First-principles data

HSE06 gives BiMg₂HfO₆ (#146) a computed Eg (direct) of 2.48 eV and a computed SOC-corrected band gap of 0.90 eV.
GW (G₀W₀@r2SCAN) gives GaO (#92) a computed Eg (direct) of 5.74 eV, a spectral weight of the quasiparticle peak at the VBM of 0.79, a Z(CBM) of 0.82, a computed SOC-corrected band gap of 5.68 eV and a computed minimum direct band gap with spin-orbit coupling of 5.73 eV.
r2SCAN+U gives Pu₂BrF₄ (#166) a N(EF) of 1.04 per eV per atom.
r2SCAN+rVV10 predicts that C₆H₈Na₂O₁₁S₂ (#2) has an elastic constant C11 of 56.8 GPa, an elastic constant C12 of 10.0 GPa, an elastic constant C13 of 13.3 GPa, an elastic constant C22 of 66.8 GPa, an elastic constant C23 of 17.7 GPa and an elastic constant C33 of 62.2 GPa.
r2SCAN gives Mg₂Ru₂P (#127) (remark: metallic, and in good metals electrons carry most of the heat) a B/G ratio of 2.22, a longitudinal sound velocity of 6.18 km s⁻¹, a shear wave velocity of 3.28 km s⁻¹, an average sound velocity of 3.67 km s⁻¹, a characteristic Debye temperature Θ of 437 K and a glass limit of κ_lat of 1.1 W m-1 K-1.
r2SCAN predicts that MgCuAgAl (F-43m) has a bare conduction-electron plasma energy Ep of 7.64 eV, a lowest plasmon excitation energy of 13.85 eV, a solar absorptivity of the opaque material of 30 %, a visible transmittance T_vis at a film thickness of 10 nm of 12 % and an absorptive part ε2 of the interband dielectric function averaged from 800 to 2500 nm of 8.8.
HSE06 gives CsRbV₂O₆ (#15) a computed electronic band gap of 4.51 eV.
r2SCAN gives V₆CrCo (#65) (remark: metallic, and in good metals electrons carry most of the heat) a B/G ratio of 3.57, a longitudinal sound velocity of 6.27 km s⁻¹, a shear wave velocity of 2.83 km s⁻¹, an average sound velocity of 3.19 km s⁻¹, a characteristic Debye temperature Θ of 410 K and a glass limit of κ_lat of 1.2 W m-1 K-1.
r2SCAN gives NiCrTiS₄ (#74) an orbital-resolved DOS at EF for Ni 3d (eV⁻¹ per Ni atom) of 0.29, an orbital-resolved DOS at EF for Cr 3d (eV⁻¹ per Cr atom) of 0.080, an orbital-resolved DOS at EF for Ti 3d (eV⁻¹ per Ti atom) of 0.20 and an orbital-resolved DOS at EF for S 3p (eV⁻¹ per S atom) of 0.044.
r2SCAN predicts that ScCo3B2 (P6/mmm) has a Drude plasma energy ħΩ_p of 3.06 eV, a √⟨v_F²⟩ of 3.27 ×10⁵ m/s, a ρλ of 18.8 ×10⁻¹⁶ Ω m², a minimum plasma frequency of 2.07 eV, an ωp,max of 4.43 eV and a product of resistivity and electron mean free path along the most favourable axis of 9.67 ×10⁻¹⁶ Ω m².
r2SCAN+rVV10 gives La8As3PS4 (R-3m) a mean La Bader volume of 22.7 Å3, a mean As Bader volume of 33.8 Å3, a mean P Bader volume of 32.2 Å3 and a mean S Bader volume of 29.6 Å3.
r2SCAN gives La2AuAl (P21/m) a resistivity–mean free path product along the worst axis of 37.9 ×10⁻¹⁶ Ω m².
HSE06 gives ZnIn₃AsSe₄ (#1) a computed Eg (direct) of 1.67 eV and a computed SOC-corrected band gap of 1.57 eV.
r2SCAN gives Ta₂O₅ (#12) a bulk modulus B0 of 68 GPa.
r2SCAN predicts that Ba3WN4 (Pbca) has an n-type DOS effective mass of 1.5 m_0, a conduction band effective density of states Nc at 300 K of 4.8e+19 cm^-3, a ΔE to next CB of 0.00 eV, a hole effective mass mh* of 9.8 m_0, a hole DOS effective mass of 9.1 m_0 and a valence band effective density of states Nv at 300 K of 6.9e+20 cm^-3.
r2SCAN predicts that Ca2Au2In3Al (Cm) has a mean Bader charge on calcium atoms of 1.39 e, a mean Bader charge on gold atoms of -1.80 e, a mean Bader charge on indium atoms of -0.10 e and a mean Bader charge on aluminum atoms of 1.11 e.